Computed values

Within DFT (r2SCAN), an In atom (bonded to 6 O; 3.86 Å from the defect) at interstitial H (charge -1; as H on metal; nearest metals Ga at 1.6 Å, Ga at 2.5 Å, Ga at 2.5 Å, In at 2.9 Å and Ga at 3.2 Å) in a-In-Ga-O (cation ratio In:Ga = 1:1) (remark: such values missed their lab check, which had only other elements; a learned potential made the glass; usually not the lowest form at this charge) is found to have a quadrupole coupling C_Q of ¹¹⁵In of -177 MHz and a field-gradient asymmetry η of 0.57.
gaseous Ge(SiMe3)Cl3⁻ (doublet, anion of: trichloro(trimethylsilyl)germane) was studied in ωB97X-D3(BJ), where its largest Cl-Ge-Si angle equals 100 degrees.
Within r2SCAN with semicore states, a Ga atom (bonded to 4 O at 1.83 to 1.86 Å) in a-InGaZnO4 (low density, 5.53 g/cc) (defect-free, quenched sample 3) (remark: such values missed their lab check; a learned potential made the glass) is found to have a quadrupole coupling C_Q of ⁷¹Ga of 17.6 MHz.
Within HSE06 on r2SCAN+rVV10 geometries, 2H-stacked MoS2 (P63/mmc) in which niobium substitutes for 4.17% of the molybdenum atoms (impurity density 7.7×10²⁰ cm⁻³) (bulk layered crystal, periodic array of neutral dopants, at the undoped r2SCAN+rVV10 lattice, no spin-orbit coupling) (remark: this method missed its lab check) is found to have an optical effective mass of the holes of 0.796 m_e and a unscreened plasma energy of 1.15 eV.